bare Pt(111), reaction SiMe3(NMe2) → C5H14NSi* + H* (by C-H scission; SiMe3(NMe2) = (dimethylamino)trimethylsilane), 1.07 nm² cell by r²SCAN+rVV10 (remark: its electronic state is in doubt) -> Bader charge of the reacting Pt atom at the transition state 0.04 e, Bader charge of the reacting C atom at the transition state -0.87 e, Bader charge of the reacting H atom at the transition state 0.12 e